First-principles data

Task: estimate the r2SCAN+rVV10 result for sodium cadmium tin sulfide (Na2CdSnS4) (I-4, No. 82).
Answer: elastic constant C11 61.2 GPa, elastic constant C12 29.1 GPa, elastic constant C13 29.7 GPa, elastic constant C33 23.2 GPa, elastic constant C44 15.5 GPa and elastic constant C66 2.4 GPa

Task: estimate the r2SCAN+rVV10 result for Zr2Te4O11Cl2 (P-1).
Answer: elastic constant C45 -1.6 GPa, elastic constant C46 3.3 GPa and elastic constant C56 5.8 GPa

Task: estimate the r2SCAN+rVV10 result for SiAsS (P-1).
Answer: elastic constant C44 2.6 GPa, elastic constant C55 13.7 GPa, elastic constant C66 34.3 GPa, elastic constant C14 -3.3 GPa, elastic constant C15 -0.2 GPa and elastic constant C16 -0.8 GPa

Task: estimate the r²SCAN result for barium iridium platinum germanide (Ba2IrPtGe) (P4/nmm, No. 129).
Answer: elastic constant C11 108 GPa, elastic constant C12 46.6 GPa, elastic constant C13 29.5 GPa, elastic constant C33 64.0 GPa, elastic constant C44 9.6 GPa and elastic constant C66 49.5 GPa

Task: estimate the r²SCAN result for TlZn(SO4)Cl (P21/c, No. 14).
Answer: elastic constant C44 13.8 GPa, elastic constant C55 10.2 GPa, elastic constant C66 13.4 GPa, elastic constant C15 0.8 GPa, elastic constant C25 3.1 GPa and elastic constant C35 6.9 GPa

Q: What does r²SCAN give for CdO (P3m1)?
A: The elastic constant C11 is 136 GPa, the elastic constant C12 is 107 GPa, the elastic constant C13 is 91.5 GPa, the elastic constant C33 is 120 GPa, the elastic constant C44 is 16.6 GPa and the elastic constant C14 is 0.0 GPa.

Task: estimate the r²SCAN result for cobalt telluride (Co3Te4) (C2/m, No. 12).
Answer: elastic constant C44 52.7 GPa, elastic constant C55 44.1 GPa, elastic constant C66 37.2 GPa, elastic constant C15 -11.2 GPa, elastic constant C25 3.8 GPa and elastic constant C35 -4.5 GPa

Task: estimate the r2SCAN+rVV10 result for ZrSeS2 (P21/m).
Answer: elastic constant C11 91.1 GPa, elastic constant C12 23.2 GPa, elastic constant C13 13.5 GPa, elastic constant C22 143 GPa, elastic constant C23 18.4 GPa and elastic constant C33 48.2 GPa